Simulation summary

RuAsO₄ in I4₁md, tetragonal, neutral As vacancy, 24-site supercell, all Δμ = 0 relative to the elemental phases; hybrid DFT (HSE06) (remark: doubtful: it includes the strain energy of another functional's geometry); ΔE_f: 4.20 eV
Y-Ir-Ga compound Y₂Ir₃Ga in P6₃/mmc, hexagonal, neutral antisite Y on the Ir sublattice, 36-site supercell, all Δμ = 0 relative to the elemental phases; BEEF-vdW (remark: doubtful: it includes the strain energy of another functional's geometry); ΔE_f: 2.64 eV
Ba-Au-Ga-Al compound Ba₂AuGa₃Al₄ in P4̄m2, tetragonal, neutral antisite Al on the Ga sublattice (5-fold site), 30-site supercell, all Δμ = 0 relative to the elemental phases; BEEF-vdW (remark: doubtful: it includes the strain energy of another functional's geometry); ΔE_f: 0.35 eV
Ca₆InO₈ (calcium indium oxide) in Fm3̄m, cubic, neutral O vacancy (5-fold site), 30-site supercell, all Δμ = 0 relative to the elemental phases; DFT (r2SCAN); ΔE_f: 0.72 eV
AuAsTe in Pca2₁, orthorhombic, neutral antisite Au on the As sublattice, 24-site supercell, all Δμ = 0 relative to the elemental phases; r2SCAN+rVV10 (remark: doubtful: it includes the strain energy of another functional's geometry); ΔE_f: 1.26 eV
Y-Ti-Pd compound YTi₂Pd₉ in P4/mmm, tetragonal, neutral antisite Ti on the Pd sublattice (site 2 of 4), 24-site supercell, all Δμ = 0 relative to the elemental phases; hybrid DFT (HSE06) (remark: doubtful: it includes the strain energy of another functional's geometry); ΔE_f: 1.36 eV
Au13Cu3 in Amm2, neutral Cu vacancy (next to 10 Au and 2 Cu), 32-atom cell, Cu-rich; r2SCAN+SOC (remark: doubtful: it includes the strain energy of another functional's geometry); ΔE_f: 0.53 eV
SrMg₂WN₄ (strontium magnesium tungsten nitride) in Pmn2₁, orthorhombic, neutral N vacancy (3-fold site), 32-site supercell, all Δμ = 0 relative to the elemental phases; r2SCAN+D3(BJ) (remark: doubtful: a label or description may not fit the structure that was computed); ΔE_f: 4.08 eV
InGaAlP₃ (indium gallium aluminum phosphide) in P2₁, monoclinic, neutral antisite P on the Ga sublattice, 24-site supercell, all Δμ = 0 relative to the elemental phases; r2SCAN+D4; ΔE_f: 2.92 eV
HfSnGe2O8 in Imm2, neutral Sn-on-Ge antisite (site 1 of 2), 36-atom cell, from the pure elements; MS-PBEl (remark: doubtful: it includes the strain energy of another functional's geometry); ΔE_f: 0.18 eV
Ru-Cu-Al compound RuCu₃Al₈ in C222, orthorhombic, neutral Cu vacancy (site 3 of 3), 36-site supercell, all Δμ = 0 relative to the elemental phases; vdW-DF-cx (remark: doubtful: it includes the strain energy of another functional's geometry); ΔE_f: 1.22 eV
Au-Ag-In-Sn compound Au₇AgIn₆Sn₂ in Pmm2, orthorhombic, neutral Au vacancy (site 2 of 5), 32-site supercell, all Δμ = 0 relative to the elemental phases; DFT-PBEsol; ΔE_f: 0.75 eV
Pb₄S₂SeTe in R3̄m, rhombohedral, neutral antisite S on the Se sublattice, 32-site supercell, all Δμ = 0 relative to the elemental phases; PET-OMAD-S (machine-learned potential); ΔE_f: 0.00 eV
Pb₈S₃SeTe₄ in R3̄m, rhombohedral, neutral Pb vacancy (next to 3 S and 3 Te), 32-site supercell, all Δμ = 0 relative to the elemental phases; DFT (LDA) (remark: doubtful: it includes the strain energy of another functional's geometry); ΔE_f: 2.51 eV
NaAlP₂S₆ in Fdd2, orthorhombic, neutral Li in an interstitial position, 40-site supercell, all Δμ = 0 relative to the elemental phases; DFT (LDA) (remark: doubtful: it includes the strain energy of another functional's geometry); ΔE_f: -0.74 eV
Sr-Ag-In compound SrAgIn₂ in Cmcm, orthorhombic, neutral Sr vacancy, 32-site supercell, all Δμ = 0 relative to the elemental phases; DFT-PBEsol; ΔE_f: 2.36 eV
Ta-W-Mo-Al compound TaWMo₄Al₂ in R3̄m, rhombohedral, neutral antisite Al on the Mo sublattice (8-fold site), 32-site supercell, all Δμ = 0 relative to the elemental phases; DFT (r2SCAN) (remark: doubtful); ΔE_f: -0.78 eV
Ba₃YSb₃ (barium yttrium antimonide) in C2/c, monoclinic, neutral Sb vacancy (next to 2 Y), 28-site supercell, all Δμ = 0 relative to the elemental phases; DFT-PBEsol; ΔE_f: 3.30 eV
Ta-W-Mo compound Ta₂W₄Mo in Cm, monoclinic, neutral antisite Mo on the Ta sublattice (next to 1 Mo, 2 Ta and 5 W), 28-site supercell, all Δμ = 0 relative to the elemental phases; r2SCAN+SOC (remark: doubtful: it includes the strain energy of another functional's geometry); ΔE_f: 0.07 eV
W-Ni compound WNi₇ in P6̄m2, hexagonal, neutral Ni vacancy (site 3 of 3), 24-atom supercell, W-rich conditions; DFT-PBEsol; ΔE_f: 1.91 eV
TaVSi in P-62m, neutral H interstitial, 27-atom cell, from the pure elements; DFT (r2SCAN); ΔE_f: 0.30 eV
Ru-Ir compound RuIr₃ in P4/mmm, tetragonal, neutral Ir vacancy (next to 12 Ir), 32-atom supercell, Ir-rich conditions; PET-OMAD-S (machine-learned potential); ΔE_f: 1.79 eV
BaHfS₃ (barium hafnium sulfide) in R3̄c, rhombohedral, neutral Ba vacancy, 30-site supercell, all Δμ = 0 relative to the elemental phases; MACE-MPA-0+D3(BJ) (machine-learned potential); ΔE_f: 6.97 eV
Zr₂FeSi₂ (zirconium iron silicide) in C2/m, monoclinic, neutral Fe vacancy, 30-site supercell, all Δμ = 0 relative to the elemental phases; DFT-PBEsol; ΔE_f: 1.84 eV
Zn3GeSb4 in I-42m, neutral Zn interstitial, 32-atom cell, from the pure elements; hybrid DFT (HSE06) (remark: doubtful: it includes the strain energy of another functional's geometry); ΔE_f: -0.52 eV
Ti₃FeAl₃Si₂ (titanium iron aluminum silicide) in P31m, trigonal, neutral Si vacancy, 27-site supercell, all Δμ = 0 relative to the elemental phases; AM05 (remark: doubtful: it includes the strain energy of another functional's geometry); ΔE_f: 2.39 eV
Mg2Au4AgAl in R-3m, neutral Mg vacancy, 32-atom cell, from the pure elements; DFT (r2SCAN); ΔE_f: 1.45 eV
Ti₂GaC (titanium gallium carbide) in R3̄m, rhombohedral, neutral antisite C on the Ga sublattice, 64-site supercell, all Δμ = 0 relative to the elemental phases; hybrid DFT (HSE06) (remark: doubtful: it includes the strain energy of another functional's geometry); ΔE_f: 4.25 eV
Sc-Ni-Au compound ScNi₈Au₃ in R3m, rhombohedral, neutral Ni vacancy (site 2 of 4), 36-site supercell, all Δμ = 0 relative to the elemental phases; hybrid DFT (HSE06) (remark: doubtful: it includes the strain energy of another functional's geometry); ΔE_f: 0.77 eV
Ag₂SbBS₄ in Pmn2₁, orthorhombic, neutral antisite B on the S sublattice (site 1 of 3), 32-site supercell, all Δμ = 0 relative to the elemental phases; GAM (remark: doubtful: it includes the strain energy of another functional's geometry); ΔE_f: 3.45 eV
Cd3ZnSe3Te in Pmm2, neutral Se vacancy (site 1 of 3), 32-atom cell, from the pure elements; vdW-DF3-opt1 (remark: doubtful: it includes the strain energy of another functional's geometry); ΔE_f: 2.74 eV
RbPbAs (rubidium lead arsenide) in P6₃mc, hexagonal, neutral Rb vacancy, 24-site supercell, all Δμ = 0 relative to the elemental phases; DFT-PBEsol; ΔE_f: 1.77 eV